Simulation summary

Formula, Case, Theory, Remark, Core-level Hf 4f7/2 binding-energy shift (relative to the substrate's own line) [eV]
F-terminated monoclinic HfO2(001) (7.6 bridging F/nm²), "surface Hf atom (bonded to 4 O and 2 F, and to Cl of the adsorbate; 1.0 Å below the adsorbate-free surface's top heavy atom; Hf-O 2.02 to 2.24 Å, Hf-F 2.08 to 2.11 Å, Hf-adsorbate Cl 2.75 Å) beside intact adsorbed AlCl3, surface concentration Γ = 0.95 nm⁻²", HSE06 ΔSCF on r2SCAN+rVV10 geometries, "its lab check passed, but had no case like this; one of several forms of this termination; the surface is metastable, as it has a lower form; less sure for a transition metal in a compound", 0.68